Ga3 O6 Tl1 (space group #8)
functional: a calculation of effective masses (r2SCAN on HSE06's structure, without spin-orbit coupling)
average hole effective mass: 3.90 m₀
m*$_{DOS}$,e: 0.22 m₀
electron effective mass in the lightest direction: 0.21 m₀
electron effective mass in the heaviest direction: 0.24 m₀
splitting between the lowest and next conduction bands at the conduction band minimum: 3.74 eV
hole density-of-states effective mass: 10.13 m₀

LuAl3C3 (space group P63/mmc)
functional: r2SCAN+rVV10
effective mass of electrons: 0.31 m₀